## Y<sub>3</sub>Pd<sub>2</sub>Sn<sub>3</sub> (P31m, no. 157), substitutional Cd on the Pd site, substituted fraction x = 1/6
PBEsol results
remark: doubtful: this method may have relaxed the cell to another structure than the given one
substitution energy: 1.53 eV